{"formula": "gaseous CuCl2", "case": "name: copper dichloride", "xc": "B2GP-PLYP-D3(BJ)//ωB97X-D3(BJ)", "remark": "this method's mean absolute error is over its lab check's limit; the double hybrid and the other functionals disagree", "adiabatic electron affinity [eV]": 4.92}
{"formula": "a-SiOC (9 at.% C, H-free, Si42C10O64 supercell)", "case": "reaction Si-O + CH3OH → Si-OCH3 + H-O of one molecule with one Si-O bond, at one 1.67 Å bond picked as typical, with the attacked Si bonded to 3 O and 1 C, and the leaving O to 2 Si at an angle of 131° to the bond", "xc": "r2SCAN+rVV10", "remark": "barely checked against measurements; the glass is a bond-switching model; probably about 0.2 eV too low, to judge by coupled cluster on molecules", "transition-state energy (relative to the free gas and the empty glass) [eV]": 1.85}
{"formula": "F solute at the Σ3 (111)[1-10] STGB in fcc Al", "case": "one solute atom per 0.83 nm²", "xc": "r2SCAN", "remark": "this method missed its lab check", "segregation energy from its most stable form, off the lattice sites beside an empty Al site, in bulk Al (negative if bound) (most stable site) [eV]": -0.03}
{"formula": "α-AlF3(11-20)", "case": "ligand transfer F* + SiCl4 → Cl* + SiFCl3, which hands Cl to a top Al atom (originally bonded to 5 F), 1.39 nm² cell", "xc": "RPBE//r2SCAN+rVV10", "remark": "r2SCAN+rVV10 missed its lab check on barriers; a more strongly bound state lies off this path", "overall barrier (largest rise from any state to a later one, desorption included) [eV]": 1.07}
{"formula": "O-deficient site (V_O) with added S close to the a-ZrO2/a-Al2O3 interface", "case": "0.1 Å into the amorphous Al2O3 from interface 1", "xc": "HISS", "remark": "one site in one model; includes a wider rearrangement of the stack; a lower structure may be missing; not checked against measurements", "passivation reaction energy (negative if exothermic) exchanging atoms with orthorhombic S8 (Fermi level at mid-gap of amorphous ZrO2) [eV]": 1.03, "passivation reaction energy (negative if exothermic) from H2S, releasing H2 (Fermi level at mid-gap of amorphous ZrO2) [eV]": 1.53}
{"formula": "the reaction 6 [AlH(CH3)2]2(g) + 1/2 [ScCl3]2(g) → Al3Sc(s) + 6 Al(CH3)3(g) + 3 Al(CH3)2Cl(g) + 6 H2(g)", "xc": "CCSD(T) with measured sublimation enthalpies and rev-vdW-DF2's formation energy of the solid", "reaction enthalpy at 298 K [eV]": 3.62}
{"formula": "freestanding monolayer h-BN", "case": "one impact of a neutral 25 eV H atom, incident along the normal, aimed at a point 0.1 Å from the highest B atom, on a line that passes 0.10 Å from B at the top and 1.38 Å from N at the top, slab at 0 K", "xc": "r2SCAN molecular dynamics", "remark": "not checked against measurements; one trajectory, not a mean", "kinetic energy of the reflected H [eV]": 18.98, "share of its energy that the reflected H keeps [%]": 75.9, "exit angle of the reflected H (from the normal) [degrees]": 25, "scattering angle of the reflected H (from its incident direction) [degrees]": 155}
{"formula": "freestanding Hf0.5Zr0.5O2 membrane with (001) faces and 6 cation layers, derived from the monoclinic P21/c polymorph", "case": "Hf and Zr in alternate planes, 2×1 cell, bare, doped with 1 N for O and 1 F for O per 53 Å² cell, dopants in the second cation layer at the face with the lower vacuum level before doping", "xc": "one-shot HSE06 on r2SCAN+rVV10 orbitals and geometries", "remark": "not checked against measurements", "solution energy (taking up HF and NH3 and giving off H2O) [eV per N]": 1.748}
{"formula": "the aqueous cleavage of the Hf-O bond of Hf(OH)3-OHf(OH)3 (a cluster model of HfO2) by HF", "case": "1 further explicit water, etchant at 1 mol/L, a path on which the metal first binds the new group", "xc": "LC-ωPBE-D3(BJ)/SMD//B3LYP-D4", "remark": "this method missed its lab check; the change with temperature is unreliable; the metal has fewer neighbors than in many solids, so may react far more easily than its film; the metal may hold too few waters; ωB97M-V's barriers on metals are below measured ones; forms with a further bridge, which can be much lower, were left out", "log10 of the Eyring rate per bond in s⁻¹ (80 °C, 1 mol/L of etchant)": 2.9}
{"formula": "amorphous oxide of In and Zn in the atomic ratio 1:1", "case": "In atom (bonded to 6 O; 3.85 Å from the defect) at an O vacancy holding one H (charge +1; as H on metal; the missing O was bonded to 1 In and 2 Zn; nearest metals Zn at 1.8 Å, In at 2.1 Å, Zn at 2.4 Å, Zn at 3.4 Å and Zn at 3.5 Å)", "xc": "r2SCAN", "remark": "not checked against measurements; a learned potential made the glass; the structure isn't a minimum in HSE06; without the cell's charged background, about 0.2 eV higher per unit of positive charge; with the core hole its sign may differ", "initial-state In 1s binding-energy shift (relative to its element's mean in the defect-free film) [eV]": 0.05, "initial-state In 1s binding-energy shift (relative to the same atom without the defect) [eV]": 0.04}
{"formula": "zinc-blende GaAs", "case": "N(As)–O(As) complex, charge 0, spin 1/2, about Cs symmetry, nucleus: As with 4 Ga at 2.44 to 2.55 Å, 2.55 Å from the atom with the most spin, mean of 2 alike", "xc": "PBEsol on HSE06 geometries", "remark": "this charge is never the stable one; the isotropic part lacks core polarization; in a test radical the isotropic part was over 25% off the all-electron value", "isotropic ⁷⁵As hyperfine coupling a [MHz]": 126, "axial ⁷⁵As hyperfine coupling b (A∥ = a + 2b) [MHz]": 20.2}
{"formula": "Si(SiH3)3-SiH3 + H2O2 + F⁻ in water, oxidation at the Si-Si bond (cluster model of silicon)", "case": "3 further explicit waters, etchant at 1 mol/L, its parts already together, multistep oxidation", "xc": "LC-ωPBE-D3(BJ)/SMD//B3LYP-D4", "remark": "this method missed its lab check; the change with temperature is unreliable", "log10 of the Eyring rate per bond in s⁻¹ (80 °C, 1 mol/L of preassociated etchant)": -6.9}
{"formula": "the reaction WH2Cp2(g) + 26 O3(g) → W(s) + 10 CO2(g) + 26 O2(g) + 6 H2O(g)", "xc": "ωB97M(2) with measured sublimation enthalpies", "remark": "the same calculation in ωB97M-V missed its lab check", "reaction enthalpy at 298 K [eV]": -105.24}
{"formula": "polar orthorhombic HfO2", "sg": "Pca2_1", "case": "Al(Hf)–Y(Hf) complex, charge -1, spin 1/2, about C1 symmetry, nucleus: Y with 7 O at 2.13 to 2.56 Å, part of the defect, 2.56 Å from the atom with the most spin", "xc": "r2SCAN on HSE06 geometries", "remark": "this charge is never the stable one; the electron may be partly the host's own", "net spin on the atom (in its Voronoi cell) [electrons]": 0.001}
{"formula": "N on O's site in a stack of amorphous HfO2 between TiN(001) electrodes", "case": "4.5 Å from the electrode's outer plane at interface 1, in the amorphous HfO2, at a site bonded to 3 Hf, 8.6×10¹³ per cm²", "xc": "LAK", "remark": "one site in one model; the defect moves or rebonds away from this site; includes a wider rearrangement of the stack; only its sign was checked against measurements", "shift of the electron barrier (positive if the effective work function rises) [eV]": 0.39}
{"formula": "gas-phase dissociative electron attachment e⁻ + MgCp(NHtBu) → Mg(NHtBu) + Cp⁻", "xc": "ωB97M-V//ωB97X-D3(BJ)", "remark": "not checked against measurements", "thermochemical threshold energy at 0 K [eV]": 1.89}
{"formula": "gaseous c-C3H6", "case": "name: cyclopropane", "xc": "binary-encounter-Bethe (BEB) theory on G0W0 levels//ωB97X-D3(BJ)", "remark": "not checked against measurements", "electron energy at the peak of the ionization cross section [eV]": 73}
{"formula": "a-In–Ga–Zn–O with cation ratio In:Ga:Zn = 10:1:1", "case": "O atom (bonded to 4 In at 2.14 to 2.26 Å), defect-free, quenched sample 7", "xc": "HSE06 on r2SCAN geometries", "remark": "such values missed their lab check; a learned potential made the glass", "quadrupole coupling C_Q of ¹⁷O [MHz]": 2.81}
{"formula": "antimony-doped 2H-WSe2 (P63/mmc) at a doping level of 3.2×10²⁰ atoms/cm³ (1% Se-site substitution)", "case": "bulk layered crystal, periodic array of neutral dopants, at the undoped r2SCAN+rVV10 lattice, site symmetry 3m", "xc": "r2SCAN+rVV10", "remark": "not checked against measurements", "mean nearest-neighbor distance of Sb [Å]": 2.735, "displacement of Sb from the lattice site [Å]": 0.27, "mean nearest-neighbor distance of the replaced atom in the undoped host [Å]": 2.533}
{"formula": "uncovered MgO(100) substrate", "case": "one impact of a neutral 35 eV Ar atom, incident along the normal, aimed at a point 0.1 Å from the highest atom, which is O, on a line that passes 0.09 Å from O at the top and 0.10 Å from Mg 2.1 Å below the top, slab at 0 K, depths below the host's highest atom, negative above it", "xc": "r2SCAN molecular dynamics", "remark": "the total energy wasn't well conserved; one trajectory, not a mean", "gain in potential energy (at 48.2 fs) [eV]": 19.39, "gain in potential energy (at 78.8 fs) [eV]": 20.20, "gain in potential energy (at 99.1 fs) [eV]": 18.38, "gain in potential energy (at 116.6 fs) [eV]": 13.28, "gain in potential energy (at 142.9 fs) [eV]": 10.80, "gain in potential energy (at 155.7 fs) [eV]": 13.60}
{"formula": "Zn2SiO4 (amorphous)", "case": "reaction Si-O + HCl → Si-Cl + H-O of one molecule with one Si-O bond, at one 1.65 Å bond picked as typical, with the attacked Si bonded to 4 O, and the leaving O to 1 Si and 2 Zn at angles of 117° and 134° to the bond", "xc": "rev-vdW-DF2 on r2SCAN+rVV10 geometries", "remark": "the same calculation in r2SCAN+rVV10 missed its lab check on reaction energies; a learned potential made the glass; other bonds change too; the search is unsure in glasses with a metal; the molecule splits at another bond first; the attacked bond doesn't fully break", "reaction energy (from the free gas and the empty glass, negative if favourable) [eV]": 2.52}
{"formula": "alpha-Al2O3", "sg": "R-3c", "case": "Ru(i), charge -1, spin 1/2, about C1 symmetry, nucleus: Ru with 4 O at 2.01 to 2.52 Å and 3 Al at 2.19 to 2.28 Å, part of the defect and with the most spin", "xc": "HSE06", "remark": "this charge is never the stable one", "net spin on the atom (in its Voronoi cell) [electrons]": 0.723, "net s spin on the atom (in its PAW sphere) [electrons]": 0.016, "net p spin on the atom (in its PAW sphere) [electrons]": 0.011, "net d spin on the atom (in its PAW sphere) [electrons]": 0.628, "net f spin on the atom (in its PAW sphere) [electrons]": 0.001}
{"formula": "4H-SiC", "case": "Al(Si)–Va(Si) complex, on the hexagonal site of Si and the quasi-cubic site of Si, net spin 1 μB at charge 0 and 2 μB at charge -1, in a metastable form at charge 0", "xc": "HISS + one-dimensional multiphonon theory with HSE06 coupling", "remark": "the same atoms are lower as another defect; may be a broken-symmetry spin state; the spin is unsure; the pair isn't bound at some charges; from an extrapolated curve; other routes probably dominate; such values missed their lab check badly, and real capture can be far faster", "direct multiphonon capture cross-section at 300 K (hole capture at charge -1) [cm²]": 4.7e-15}
{"formula": "wz-ZnS with a cation-site Mg concentration of 33.3%", "case": "stress-free, one quasi-random Zn32Mg16S48 cell, single domain", "xc": "HSE06", "remark": "not checked against measurements", "piezoelectric constant d33 [pm/V]": 4.3, "piezoelectric constant d31 [pm/V]": -2.2, "piezoelectric constant d15 [pm/V]": -5.6, "piezoelectric constant d33,f of a clamped film (along c) [pm/V]": 2.67}